{"compound": "Fr2CuF5 (francium copper fluoride)", "space_group": "P4/mmm", "method": "DFT-PBEsol", "remark": "doubtful; without LO-TO splitting", "top optical phonon [cm-1]": 503}